Q: What does rev-vdW-DF2 give for N2 on Rh(111) with 9.9 preadsorbed O atoms per nm² (1.01 nm² cell) (remark: the search may have missed a lower arrangement of the layer)?
A: The N-N bond length within the adsorbate is 1.10 Å.

Q: What does rev-vdW-DF2 give for N2 adsorbed on Si-terminated CoSi2(111) precovered with 16.1 Si per nm² (1.12 nm² cell)?
A: The N-N bond length within the adsorbate is 1.10 Å.